First-principles data

We ran r²SCAN+rVV10 on Pca2₁ ZrO2 with 3.12% Ba on cation sites, compensated by vacancies on 1.56% of O sites ((001) film at +2% biaxial strain, one quasi-random Zr31BaO63 cell, uniform polarization reversal with the polar and spacer layers swapping roles) (remark: this method missed its lab check; real films switch at far lower fields) and found that its intrinsic coercive field from the path's steepest slope (forward) is 15.1 MV/cm and its intrinsic coercive field from the path's steepest slope (backward) is 11.7 MV/cm.

When boron-doped wurtzite GaN (16.7% of cation sites) ((0001) film at 0% biaxial strain, one quasi-random Ga40B8N48 cell, uniform polarization reversal through the layered hexagonal structure) is calculated with LDA (remark: the same calculation in r2SCAN+rVV10 missed its lab check; real films switch at far lower fields), the intrinsic coercive field from the path's steepest slope (forward) is 40.5 MV/cm and the intrinsic coercive field from the path's steepest slope (backward) is 39.3 MV/cm.